Relaxed structures from a DFT study of these cases:
- an O vacancy with added F near the interface of Al2SiO5 on GaN(0001)
- an O vacancy near the interface of Al2SiO5 on GaN(0001)

They can include metastable forms and reference structures, such as a clean host or a free molecule. Learned potentials proposed many of the starting structures, and made any amorphous part.

A periodic cell (Al30FGa75H4N75O76Si15, charge +1), relaxed in HSE06:
276
Lattice="11.4785 0 0 -0.4415 11.47 0 0.5053 -0.5656 23.5528" pbc="T T T"
N 5.847 3.226 0.046
N 2.735 3.936 0.038
N 11.239 4.734 0.015
N 1.061 10.141 0.029
N 3.638 0.888 0.084
N 0.503 1.658 0.055
N 8.163 5.526 0.07
N 10.347 7.848 0.07
N 9.431 10.85 0.08
Ga 3.662 7.508 0.431
Ga 8.529 0.713 0.525
Ga 5.426 1.435 0.559
Ga 7.649 3.702 0.554
Ga 1.491 5.267 0.628
Ga 9.947 6.005 0.642
Ga 6.832 6.794 0.607
Ga 5.936 9.821 0.578
Ga 2.858 10.55 0.634
Ga 2.277 2.184 0.666
Ga 10.727 2.986 0.658
Ga 0.638 8.348 0.68
Ga 8.982 9.067 0.714
Ga -0.283 11.378 0.711
Ga 4.453 4.331 0.755
N 3.691 7.509 2.442
N 8.513 0.666 2.496
N 5.44 1.407 2.524
N 7.646 3.719 2.535
N 6.755 6.777 2.545
N 5.899 9.848 2.527
N 2.327 2.167 2.61
N 10.726 2.96 2.6
N 4.531 4.457 2.649
N 1.472 5.268 2.586
N 9.864 6.029 2.583
N 0.608 8.318 2.6
N 8.981 9.074 2.627
N 2.802 10.581 2.574
N -0.306 11.354 2.628
Ga 6.762 0.153 3.192
Ga 3.675 0.901 3.212
Ga 8.952 2.447 3.193
Ga 5.893 3.188 3.198
Ga 2.754 3.957 3.247
Ga 11.181 4.748 3.217
Ga 8.087 5.497 3.191
Ga 4.99 6.261 3.19
Ga 1.939 7.035 3.208
Ga 10.315 7.802 3.241
Ga 7.198 8.562 3.209
Ga 4.13 9.298 3.161
Ga 9.391 10.873 3.228
Ga 0.563 1.677 3.25
Ga 1.04 10.098 3.252
N 6.748 0.152 5.143
N 8.949 2.441 5.142
N 5.864 3.205 5.144
N 8.069 5.508 5.141
N 4.974 6.274 5.133
N 4.1 9.32 5.124
N 3.655 0.908 5.164
N 0.559 1.673 5.194
N 2.759 3.964 5.183
N 11.165 4.742 5.16
N 1.904 7.045 5.156
N 10.294 7.812 5.179
N 7.183 8.567 5.152
N 1.014 10.103 5.189
N 9.389 10.867 5.17
Ga 11.594 -0.11 5.833
Ga 8.507 0.668 5.802
Ga 5.418 1.427 5.787
Ga 2.328 2.179 5.821
Ga 10.711 2.958 5.79
Ga 7.626 3.717 5.777
Ga 4.534 4.487 5.774
Ga 1.45 5.26 5.795
Ga 9.838 6.02 5.778
Ga 6.735 6.78 5.778
Ga 3.667 7.549 5.8
Ga 0.584 8.321 5.82
Ga 8.948 9.079 5.799
Ga 5.853 9.838 5.792
Ga 2.783 10.593 5.817
N 8.502 0.672 7.746
N 5.395 1.441 7.728
N 10.702 2.959 7.737
N 7.613 3.718 7.723
N 4.512 4.496 7.722
N 1.438 5.267 7.737
N 9.833 6.023 7.717
N 6.713 6.784 7.721
N 3.65 7.553 7.74
N 8.935 9.077 7.748
N 5.832 9.849 7.745
N 11.572 -0.114 7.793
N 2.31 2.183 7.78
N 0.574 8.341 7.771
N 2.758 10.597 7.78
Ga 11.154 4.745 8.348
Ga 8.056 5.516 8.312
Ga 6.725 0.175 8.354
Ga 3.651 0.908 8.401
Ga 0.526 1.678 8.388
Ga 8.941 2.456 8.379
Ga 5.832 3.229 8.354
Ga 2.753 3.989 8.372
Ga 4.949 6.269 8.39
Ga 1.892 7.047 8.386
Ga 10.28 7.808 8.359
Ga 7.161 8.566 8.368
Ga 4.075 9.315 8.435
Ga 9.35 10.853 8.422
Ga 0.996 10.12 8.463
N 8.059 5.53 10.237
N 6.709 0.208 10.281
N 8.939 2.478 10.341
N 5.811 3.25 10.296
N 2.722 3.992 10.333
N 11.152 4.741 10.295
N 4.927 6.257 10.342
N 1.882 7.048 10.317
N 10.299 7.797 10.296
N 7.136 8.559 10.309
N 3.639 0.915 10.364
N 0.493 1.675 10.351
N 4.057 9.297 10.393
N 9.291 10.849 10.393
N 0.969 10.159 10.478
Ga 9.817 6.023 10.844
Ga 5.405 1.457 10.933
Ga 2.277 2.192 10.859
Ga 7.585 3.775 10.864
Ga 1.416 5.288 10.931
Ga 6.706 6.766 10.88
Ga 0.568 8.313 10.943
Ga 5.837 9.872 10.912
Ga 11.466 -0.082 11.028
Ga 8.43 0.71 10.98
Ga 10.692 2.992 10.961
Ga 4.488 4.499 10.989
Ga 8.907 9.01 10.999
Ga 3.624 7.512 11.099
Ga 2.799 10.604 11.096
H 9.057 8.689 12.49
O 5.93 10.303 12.639
O 2.215 2.045 12.728
O 7.534 3.814 12.713
O 9.75 5.639 12.687
O 6.807 6.405 12.669
O 5.447 1.806 12.8
O 4.13 4.178 12.829
O 1.124 5.468 12.817
O 0.905 8.196 12.77
O 11.023 0.354 12.869
O 8.298 1.082 12.861
O 11.091 3.139 12.871
O 3.509 7.097 12.88
O 3.23 10.651 12.885
Al 0.577 1.735 13.473
Al 3.849 2.235 13.526
Al 7.083 2.27 13.479
Al 11.108 4.816 13.46
Al 8.149 5.433 13.485
Al 2.076 6.675 13.743
Al 9.463 0.166 13.889
O 8.091 10.074 14.013
Si 6.41 10.054 14.115
Si 0.498 8.829 14.205
Al 6.324 7.042 14.275
Si 4.226 4.777 14.36
Si 2.801 10.869 14.396
O 10.448 8.928 14.531
O 1.305 10.201 14.459
O 8.101 7.05 14.593
O 3.433 0.982 14.747
O 5.901 8.634 14.663
O 5.478 5.623 14.811
O 8.609 4.503 14.898
Al 8.786 8.641 14.878
O 4.104 3.247 15.002
O 2.842 5.446 14.983
O 0.708 1.532 15.124
O 1.08 7.522 15.075
O 6.457 -0.318 15.203
O 7.031 2.433 15.173
O 11.089 5.224 15.233
O 9.595 0.72 15.484
O 3.496 10.3 15.817
Si 9.67 4.729 16.006
Al 11.498 6.724 16.424
Al 3.611 2.211 16.459
O 8.484 9.197 16.46
Al 0.981 0.833 16.61
Al 5.089 11.067 16.642
Si 6.583 2.414 16.669
O 9.942 3.324 16.82
O 1.465 3.455 16.77
Al 2.543 4.869 16.754
O 5.256 1.425 16.851
O 0.676 10.566 16.914
Al 9.399 1.315 17.032
O 9.645 6.069 16.963
O 2.628 0.946 17.276
O 3.801 3.778 17.431
O 1.409 6.126 17.357
O 11.076 8.112 17.409
Al 2.548 10.599 17.357
O 6.349 3.732 17.51
O 3.857 6.602 17.474
O 6.728 6.754 17.586
O 7.716 1.641 17.656
Al 11.529 3.233 17.669
O 11.199 1.383 17.893
Si 8.103 9.694 17.892
O 6.509 10.21 17.92
Si 0.322 9.38 17.985
O 1.957 8.987 18.143
Al 8.412 6.738 18.198
Si 5.281 6.818 18.232
O 4.116 10.7 18.178
O 9.331 -0.309 18.255
Al 2.408 7.246 18.345
Al 5.043 3.85 18.725
O 8.373 8.418 18.868
O 11.25 4.25 19.024
Al 5.271 9.827 19.112
O 4.942 8.133 19.151
O 11.181 10.154 19.229
Al 10.704 0.128 19.292
Al 7.519 2.09 19.447
O 8.782 5.415 19.377
O 5.282 5.556 19.353
O 9.164 2.697 19.536
Si 9.797 4.234 19.716
F 3.661 3.448 19.846
O 6.159 3.07 19.97
O 2.204 6.924 19.992
O 7.607 0.707 20.593
O 10.69 0.969 20.89
O 5.543 10.13 20.879
Al 5.495 6.136 20.973
O 1.712 -0.34 21.288
O 1.466 2.595 21.315
O 10.295 3.902 21.29
O 9.498 7.321 21.302
O 6.388 7.569 21.274
O 3.041 9.247 21.304
O 8.129 9.856 21.33
O 0.371 8.632 21.443
Al 9.424 2.256 21.519
O 2.384 4.753 21.474
O 0.454 6.081 21.504
Si 2.356 6.372 21.498
Si 6.917 10.877 21.519
O 7.817 3.021 21.648
Al 3.199 3.165 21.592
O 4.032 6.834 21.587
Al 8.011 8.143 21.635
Al 4.648 8.601 21.611
Al 0.83 1.041 21.746
O 4.721 2.26 21.731
Al 0.583 4.225 21.677
Si 6.181 2.994 21.798
Si 1.59 9.657 21.809
Si 10.971 7.345 21.879
O 5.808 4.838 22.13
H 4.137 0.385 22.62
H 8.7 4.928 22.606
H 9.925 10.231 22.614
N 7.239 -0.381 23.293
N 9.517 1.9 23.426
N 2.351 6.538 23.401
N 5.61 5.451 23.52
N 7.79 8.004 23.547
N 4.708 8.745 23.503
